Calculated properties

| Formula | System | Functional | Remark | Result |
|---|---|---|---|---|
| single W-for-Si substitution 2.5 Å under the mixed Ni–Si termination of NiSi(111) | axes b < a < c | rev-vdW-DF2 | a whole plane shifted sideways, so it may depend on the slab's size | height of W above the clean surface's top atoms -1.85 Å; displacement of W from the lattice site 0.73 Å; distance from W to the nearest Ni 2.39 Å; distance from W to the nearest Si 2.59 Å; Bader charge of W 0.60 e; largest displacement of a host atom 0.82 Å |
| tetragonal MoSi2(110) surface (Mo/Si-terminated) containing one W-on-Si point defect at a depth of 2.3 Å | - | rev-vdW-DF2 | - | height of W above the clean surface's top atoms -2.01 Å; displacement of W from the lattice site 0.25 Å; distance from W to the nearest Mo 2.44 Å; distance from W to the nearest Si 2.64 Å; Bader charge of W 0.28 e; largest displacement of a host atom 0.29 Å |
| W-doped Ru(10-10) (one substitutional dopant, site 0.7 Å below the surface) | - | rev-vdW-DF2 | - | height of W above the clean surface's top atoms -0.69 Å; displacement of W from the lattice site 0.01 Å; distance from W to the nearest Ru 2.63 Å; Bader charge of W 0.74 e; largest displacement of a host atom 0.04 Å |
| single W-for-Sc substitution 4.9 Å under the mixed Al–Sc termination of Al3Sc(111) | - | rev-vdW-DF2 | - | height of W above the clean surface's top atoms -4.95 Å; displacement of W from the lattice site 0.03 Å; distance from W to the nearest Al 2.84 Å; Bader charge of W -1.98 e; largest displacement of a host atom 0.10 Å |
| W substituting for one Si atom at a depth of 0.6 Å in Si-terminated C54 TiSi2(111) | axes a < b < c | rev-vdW-DF2 | the clean surface is partly reconstructed | height of W above the clean surface's top atoms -1.30 Å; displacement of W from the lattice site 0.69 Å; distance from W to the nearest Si 2.46 Å; distance from W to the nearest Ti 2.57 Å; Bader charge of W -0.62 e; largest displacement of a host atom 0.27 Å |
| W in place of one Mo atom 4.1 Å below the Si-terminated Mo3Si(110) surface | - | rev-vdW-DF2 | - | height of W above the clean surface's top atoms -4.09 Å; displacement of W from the lattice site 0.01 Å; distance from W to the nearest Mo 2.45 Å; distance from W to the nearest Si 2.73 Å; Bader charge of W 0.07 e; largest displacement of a host atom 0.03 Å |